Task: estimate the r2SCAN with HSE06 band edges result for interstitial H in Cu2In2SeS3 in C2 (in the growth that favours it most) (remark: further charges may be stable).
Answer: ΔHf (EF = E_VBM + Eg/2) 1.38 eV

Q: What does r2SCAN+rVV10 with HSE06 band edges give for the point defect Al_i in AlGaSb2 in R3m, no. 160 (remark: further charges may be stable)?
A: The ε(+1/0) − Ev is 1.04 eV and the Ec − ε(+1/0) is 0.01 eV.

Q: What does r2SCAN with HSE06 band edges give for the point defect V_O in barytocalcite barium calcium carbonate (site 4f at 0.35 0.54 0.11, in the growth that favours it most)?
A: The formation energy in the +2 charge state with the Fermi level at the valence band maximum is -2.67 eV, the formation energy in the +1 charge state with the Fermi level at the valence band maximum is -0.32 eV, the formation energy in the 0 charge state with the Fermi level at the valence band maximum is 2.03 eV, the formation energy in the -1 charge state with the Fermi level at the valence band maximum is 7.44 eV and the formation energy in the -2 charge state with the Fermi level at the valence band maximum is 13.62 eV.

Q: What does r2SCAN give for the GePd5Sc6(001) surface in Immm, no. 71 (Sc2Pd2 termination above Sc2PdGe)?
A: The perpendicular relaxation of the outermost palladium atoms away from the slab's central plane is -0.28 Å and the perpendicular relaxation of the outermost scandium atoms away from the slab's central plane is 0.05 Å.

Q: What does r2SCAN give for the (021) surface of BaBi2O5 in Cmcm (ending in O over O and Bi)?
A: The work function Φ is 5.04 eV.

Q: What does HSE06 give for the Y_Hf–Sr_Hf center in hafnium zirconate in Pc, no. 7 (an ordered alloy)?
A: The ε(0/−1) − Ev is 0.86 eV, the Ec − ε(0/−1) is 4.72 eV, the ε(−1/−3) − Ev is 1.46 eV and the Ec − ε(−1/−3) is 4.13 eV.

Task: estimate the r2SCAN with HSE06 band edges result for the point defect V_Y in double perovskite Ba2O6SbY (in the growth that favours it most) (remark: further charges may be stable).
Answer: ΔHf (EF = E_VBM + Eg/2) -0.50 eV

Q: What does r2SCAN+U give for the O_P–P_O double antisite in farringtonite-type cobaltous phosphate (charge: 0) (remark: ends as another defect, in which an exchanged atom lies far from the site that it was given)?
A: The formation energy of a pair of neighbouring anti-site defects is 9.23 eV.

Task: estimate the RPA+ on HSE06's orbitals result for iron interstitial migration in 4H-carborundum (2+ charge state) (remark: At the highest saddle the closed shell isn't the lowest electronic state; If the spin changes on the way, to 4 unpaired electrons, the barrier in r2SCAN could be as low as 2.48 eV; If the spin changes on the way, to 4 unpaired electrons, the barrier in HSE06 could be as low as 2.27 eV; If the spin changes on the way, to 2 unpaired electrons, the barrier in r2SCAN in the smaller cell could be as low as 2.63 eV; this method missed its lab check).
Answer: hopping barrier within the (0 0 1) plane 3.31 eV

Task: estimate the r2SCAN with HSE06 band edges result for the point defect F_O in Ca2O10Si2TiZr in P-1, no. 2 (site 2i at 0.39 0.24 0.57) (remark: further charges may be stable).
Answer: ε(+1/0) − Ev 3.80 eV and Ec − ε(+1/0) 1.22 eV

Task: estimate the HSE06 result for the praseodymium oxyselenide(01-11) surface in P-3m1, no. 164 (O termination above Pr, from the bulk band edges) (remark: 4f levels left out).
Answer: conduction band minimum below the vacuum level 2.22 eV

Q: What does r2SCAN with HSE06 band edges give for Br on S's site in AgAlP2S6 in Fdd2 (site 16b at 0.02 0.24 0.5) (remark: further charges may be stable)?
A: The PL FWHM (300 K, hole capture, initial charge -1) is 0.45 eV.

Q: What does r2SCAN+rVV10 give for monoclinic germanium monoarsenide?
A: The formation energy is -0.06 eV atom⁻¹.

Q: What does HSE06 give for the calcium metatantalate(100) surface in Pm-3, no. 200 (half a layer of CaO2 termination above 2 O, from the bulk band edges)?
A: The IP is 7.84 eV.

Task: estimate the HSE06 result for the Ag2AlGaSe4(110) surface in I-4, no. 82 (Se termination above AgAl, from the bulk band edges).
Answer: IP 6.21 eV

Task: estimate the r2SCAN with HSE06 band edges result for Cu on K's site in KCuZrSe3 in Cmcm (in the growth that favours it most).
Answer: formation energy in the 0 charge state with the Fermi level at the valence band maximum 0.51 eV

Q: What does r2SCAN+rVV10 give for AsBi3 in R3m, no. 160?
A: The volume is 31.6 Å³ per atom.

Task: estimate the HSE06 result for the AgBaLaSSe2(001) surface in Cmcm, no. 63 (half a layer of BaAgS termination above Se, from the bulk band edges).
Answer: IP 5.06 eV

Task: estimate the r2SCAN result for the C15 NpOs2(100) surface (half a layer of Np termination above 2 Os).
Answer: work function Φ 3.65 eV

Q: What does r2SCAN+rVV10 give for the Cd2Sb2Sr(10-12) surface in P-3m1, no. 164 (Sb termination above Cd)?
A: The perpendicular relaxation of the outermost antimony atoms away from the slab's central plane is 0.15 Å.

Task: estimate the r2SCAN result for the La4O22Si4V5(001) surface in C2/m, no. 12 (half a layer of O termination above 2 O and 2 La and, on the other side, half a layer of O termination above 2 O and 4 V).
Answer: γ_avg 1.45 J/m2 and mean tensile surface stress τ (in-plane average) 0.0 N/m

Task: estimate the r2SCAN+rVV10 result for the (102) surface of CuAuAl2Te4 in I-4 (ending in CuAuAl2Te3 over Te, from the bulk band edges).
Answer: IP 5.19 eV

Task: estimate the r2SCAN result for the anti-bixbyite trimagnesium dinitride(201) surface (half a layer of Mg termination above Mg (out of Mg2N), N, MgN (out of Mg2N), half a layer of Mg and Mg, from the bulk band edges).
Answer: conduction band minimum below the vacuum level 1.79 eV

Q: What does DD-RSH-CAM give for a vanadium self-interstitial in O9V2Zn4 in P21, no. 4 (remark: further charges may be stable)?
A: The ε(+5/+4) − Ev is 0.38 eV, the Ec − ε(+5/+4) is 5.27 eV, the ε(+4/+3) − Ev is 1.73 eV, the Ec − ε(+4/+3) is 3.92 eV, the ε(+3/+2) − Ev is 2.02 eV and the Ec − ε(+3/+2) is 3.63 eV.